First-principles data

LiIrGa2 (Fm-3m) by MS2 => E_form -0.50 eV atom⁻¹
lithium copper carbide (LiCuC2) (P4/mmm) by SevenNet-l3i5 (machine-learned potential) => E_form 0.21 eV atom⁻¹